DFT results

* Ni (Fm-3m), (111) surface, 12.0 Å film: DFT (LDA) workfunction 5.47 eV [lab value: work function 5.2 eV ((111) face)]
* Ag₂Ba₂S₂Se (C2/m): rMS-RPBEl electron effective mass m* 0.29 m_0
* ordered Cs₂S₀.₅Se₀.₅ (R3̄m), point defect Te_S, substitution level 1/4: WC (remark: doubtful: it includes the strain energy of another functional's geometry) substitution energy 0.25 eV
* FeNaO₈S₂ (C2/m): DFT-r2SCAN (remark: not the ground state) maximum local spin moment 4.089 μB
* Ga2AlN2P (Imm2), (100) surface, 5.1 Å film: DFT-HSE06 calculated energy gap 2.25 eV
* AgCdInSe₃ (Cm): DFT-r2SCAN cell parameter a 14.29 Å, unit cell dimension b 4.289 Å, lattice parameter c 6.157 Å
* ordered W₀.₂Mo₀.₈Se₂ (Cm), isolated sheet, number of layers: 2: optPBE-vdW (remark: doubtful) ionization energy 5.31 eV
* Al₆As₂P₃Sb (Cm), point defect Sb_Al× (site 2 of 6), 72-atom supercell, referenced to the pure elements: DFT-r2SCAN energy of formation 2.93 eV
* BaSn₃ (I4/mmm): MACE-MPA-0 (machine-learned potential) ΔEf -0.43 eV/atom [lab value: BaSn3 (P63/mmc): formation enthalpy -0.49 eV/atom (relative to gray tin)]
* Ba₃Mg₂ (P4/mmm), (110) slab, 6.0 Å thick film: DFT-PBEsol DOS within ~0.2 eV of EF 1.375 states/eV per atom
* AgHf₂Nb (P4/mmm), (110) slab, 7.1 Å thick film: DFT-PBEsol E_surf 1.98 J m⁻²
* WRuCu2Al6 (C2), Au substituting for Cu (14-fold site), 1 in 6: HSEsol DOS within ~0.4 eV of EF 0.340 states/eV per atom